Computed values

| formula | space group | system | theory | theoretical E_g [eV] |
|---|---|---|---|---|
| Sr2Sb2Te | I4/mmm | (100) face, 4.3 Å slab | r2SCAN | 0.72 |
| Cu2GaBSeS3 | Cc | - | evGW0@r2SCAN | 0.62 |
| YScN2 | I41/amd | (110) face, 13.3 Å slab | HSEsol | 1.43 |
| AgAl | C2/m | (100) face, 12.2 Å slab | HSE06 | 0.00 |